{"compound": "cubic Cu", "space_group": "Fm-3m", "system": "Al_Cu + N_i defect complex, separated by 3.23 Å, 3 host atoms adjacent to both, 6 Cu around N, 108-site supercell", "method": "r²SCAN", "d_min(N-Cu) [angstrom]": 1.90}
{"compound": "EtI adsorbed on bare Ru(0001)", "system": "coverage 0.99 per nm², reacted: split into C2H5 (on Ru) and I (on Ru), 1 I-C bond opened", "method": "rev-vdW-DF2", "remark": "the same calculation in r2SCAN+rVV10 missed its lab check; other products may be lower", "ΔE_ads, reactive, from the gas phase (exothermic < 0) [eV]": -2.96}
{"compound": "reaction Ni(acac)2* → Ni(CH3C(O)CHC(CH2)O)(acac)* + H* on Si-terminated NiSi2(111)", "system": "acac: acetylacetonate", "method": "r2SCAN+rVV10//rev-vdW-DF2", "remark": "the same calculation in rev-vdW-DF2 missed its lab check; a lower path, on which other bonds change too, may exist; the barrier may be too low, as DFT didn't follow the whole path", "transition-state energy relative to the adsorbed reactant [eV]": 1.35, "transition-state energy referenced to the vapor-phase reactant [eV]": -1.06}
{"compound": "2H-MoS₂ (P63/mmc) with a substitutional As_S density of 7.7×10²⁰ cm⁻³ (2.08% of the S sublattice)", "system": "neutral dopants periodically arranged in the layered bulk, cell fixed to the undoped r2SCAN+rVV10 one, spin-orbit interaction omitted", "method": "TASK on r2SCAN+rVV10 geometries", "remark": "not checked against measurements", "hole Fermi energy measured down from the top of the valence band [eV]": 0.378, "EC − EF [eV]": 1.530}